Computed values

ThIr5(10-10) [P6/mmm] on top of TiRu(110) [Pm-3m] was studied in r2SCAN+rVV10, where its work of separation per unit area equals 4.52 J m-2, its shortest interatomic distance across the interface equals 2.36 Å and its V_CPD equals 1.00 eV.
Ba2OTe(001) [P4/nmm] with a calcium bromide (100) [Pnnm] overlayer was studied in r2SCAN+rVV10 with HSE06 band edges, where its hole barrier from the film into the substrate equals -4.04 eV and its electron barrier from the substrate into the film equals -0.57 eV.